Crystal, Space group, Case, Functional, Remark, Result
CH3C(CH3)NCH(ads) → CH3C(CH3)N(ads) + CH(ads) on NiAl(100) with Al termination, -, -, optB88-vdW//rev-vdW-DF2, the same calculation in rev-vdW-DF2 missed its lab check; a structure isn't fully relaxed, activation barrier relative to the adsorbed reactant 0.85 eV
PdAl, P213, interstitial C next to a vacancy of Al, PBEsol, not checked against measurements, "formation energy relative to the most stable C site in the extreme Pd-rich limit, where a native defect has zero formation energy 0.31 eV; formation energy relative to the most stable C site in the extreme Al-rich limit, where a native defect has zero formation energy 1.91 eV; formation energy above that of the most favorable C site, for chemical potentials at the middle of their allowed range 1.11 eV"
OH-terminated α-cristobalite SiO2(101) bearing 4.9 single Si–OH groups per square nanometer, -, "C atom (in C8H23N4Ta; bonded to 3 H and N; one of 7 alike) of the adsorbed product of the step O-Ta(NMe2)4* + H → O-Ta(NMe2)3(NMeCH2)* + H2 (earlier: Ta(NMe2)5 binds at O-H and loses NMe2 as HNMe2), adsorption density 0.61 nm⁻²", PBEsol ΔSCF on r2SCAN+rVV10 geometries, "its lab check passed, but had no case like this; the product may have lower forms", binding energy Eb of the carbon 1s level with respect to the vacuum level of the surface without adsorbates (calibrated to one measured line) 290.91 eV
reconstructed bare m-HfO2 (001) doped with S on O sites (11.4 nm⁻²), -, "recoil ejection of Hf from the surface, Hf given 21.3 eV along the outward surface normal, 2 Hf-O and 5 Hf-S bonds to the rest of the surface, Δz = 1.36 Å below the highest atom, 1.06 nm² cell, 0 K, single run", r2SCAN molecular dynamics, -, potential energy change ΔV at 89.97 fs along the trajectory 8.97 eV; potential energy change ΔV at 108.99 fs along the trajectory 11.51 eV; potential energy change ΔV at 129.56 fs along the trajectory 13.43 eV; potential energy change ΔV at 161.64 fs along the trajectory 14.06 eV; potential energy change ΔV at 260.75 fs along the trajectory 12.59 eV; potential energy change ΔV at 319.02 fs along the trajectory 14.32 eV
amorphous In-Ga-Zn oxide (In:Ga:Zn = 2:1:3), -, "In atom (bonded to 6 O; 3.71 Å from the defect) at an O vacancy holding two H (charge 0; as two H on metals; the missing O was bonded to 2 In and 2 Zn; nearest metals In at 2.2 Å, In at 2.2 Å, Zn at 2.4 Å, Zn at 3.1 Å and Zn at 3.1 Å)", LAK on r2SCAN geometries, "such values missed their lab check, which had only other elements; a learned potential made the glass; the sign means little, as η is near 1", ¹¹⁵In quadrupolar coupling constant C_Q -228 MHz
inward diffusion of H at the Ni/Si-terminated NiSi(010) surface, -, "axes b < a < c, the most weakly bound atom of an adsorbed layer of 10.4 H atoms/nm² (6 per cell), with the others left on the surface, from its most stable site up to 2.15 Å deep to that 2.15 to 4.3 Å deep", BEEF-vdW on rescaled rev-vdW-DF2 geometries, "not checked against measurements; not the effective barrier, as the route passes a lower minimum that would trap the atom", "transition-state energy relative to the initial state, excluding zero-point energy 0.29 eV"
cubic yttrium oxide, Ia-3, "(H_i–F_O) defect complex, charge 0, C1 symmetry, atom: the defect's F, with 4 Y and 3 O as neighbours", r2SCAN, -, "single-atom spring constant k_max along the stiffest direction with all other atoms clamped 8.15 eV/Å²; on-site IFC (intermediate axis, other atoms fixed) 4.71 eV/Å²; on-site force constant along the softest direction (all other atoms fixed) 3.31 eV/Å²"
wurtzite AlN, P63mc, "Ti on Al's site next to interstitial H, net spin 1 μB at charge +1 and 0 μB at charge 0, in a metastable form at charge +1", HSE06, one charge is never the lowest (negative U); such values missed their lab check, "E_rel (q = +1, from the q = 0 geometry) 0.95 eV; Huang–Rhys factor in charge state +1, starting from the geometry of charge state 0 14; ħω_eff, charge state q = +1, along the +1/0 configuration coordinate 64 meV; E_rel (q = 0, from the q = +1 geometry) 1.24 eV; Huang–Rhys factor in charge state 0, starting from the geometry of charge state +1 16; ħω_eff, charge state q = 0, along the +1/0 configuration coordinate 75 meV"
pyridine molecule adsorbed on bare Ru(10-10), -, "adsorbed without dissociation, 1.09/nm²", r2SCAN+rVV10, -, net QTAIM charge of the adsorbate -0.81 e; change in work function on adsorption (ΔΦ) -0.75 eV
"fluorinated α-Al2O3(0001), θ(F) = 10.2 nm⁻²", -, "reaction Al(NH2)2* + F* + NH3(g) → Al(NH2)3* + HF(g) at a top Al atom (originally bonded to 3 F and 3 O), rebuilt surface geometry, in-plane cell area 1.37 nm²", RPBE//r2SCAN+rVV10, "not checked against measurements; the surface has many rebuilt forms, and lower ones may exist", reaction energy for uptake of the ligand 0.95 eV
zinc-blende gallium arsenide, -, "O_As defect, defect charge -1, O relaxes away from the ideal site", r2SCAN + T-matrix, "not checked against measurements; the defect's scattering is probably a little low; a charged defect's resonance can depend on the cell's size; rough, as a distortion around the defect is nearly unstable", "ν_res, lowest resonant scattering frequency of phonons, sharp or broad, from phase shifts 1.1 THz"
bare C54-TiSi2(001), -, "N atom (bonded to 2 C and Zr) of intact adsorbed Zr(NMe2)4, coverage 0.64 per nm²", r2SCAN ΔSCF on r2SCAN+rVV10 geometries, "its lab check passed, but had no case like this; the thin slab distorts; the surface is metastable, as it has a lower form; a bond of the surface opens; the hole is probably overscreened in this small cell; a charge-transfer final state, so the main line may lie higher", "N 1s BE (vs. EF, one-point calibration to experiment) 398.24 eV"
"Cl-covered In0.5Ga0.5As(110) at a coverage of 12.3 Cl atoms/nm², starting from the clean surface", -, "reaction Cl(g) → Cl(surface), 1.46 nm² surface cell", rev-vdW-DF2//r2SCAN+rVV10, "r2SCAN+rVV10 missed its lab check on metals; a rebuilt layer, which a real surface needn't reach; the alloy is an ordered stand-in", "avg. reaction energy, zero to current coverage -2.95 eV"
Ti2CN, I41/amd, "interstitial Be, an ordered alloy", PBEsol on r2SCAN geometries, not checked against measurements, heat of solution of Be from bulk beryllium 3.24 eV
clean W(110), -, "N atom (in C8H24N4Ta; bonded to 2 C and Ta) of the adsorbed product of the step Ta(NMe2)5 → Ta(NMe2)4* + NMe2*, adsorption density 0.88 nm⁻²", r2SCAN on r2SCAN+rVV10 geometries, the product may have lower forms, N Bader charge (ground state) -1.26 e
clean Mo(110), -, "band of the torsion of CH3 bonded to three Mo (mixed with the rock of CH3 bonded to three Mo; one mode per cell) at the reacting site before the step Me* + H* → CH4 (earlier: CH4 dissociates at a bond to H), cell area 1.1 nm²", r2SCAN+rVV10, -, contribution of the assigned motion to the band 69 %